compound, space group, system, method, remark, result
copper, Fm-3m, "interstitial B paired with Co substituting for Cu, separated by 4.04 Å, 1 host atom adjacent to both, 6 Cu around B, 108-site supercell", r2SCAN, a lower filling of the d orbitals may be missing, μ(Co) 1.87 μB; μ(B) 0.00 μB
rhodium metal, Fm-3m, "Co solute atom at the (111) surface, substitutional Co in the Rh edge row of a close-packed step (type B, triangular microfacet), Co–Co spacing 8.0 Å along the step, unreconstructed vicinal (332) with 12.3 Å terraces", LDA on rescaled PBEsol geometries, -, μ(Co) 1.6 μB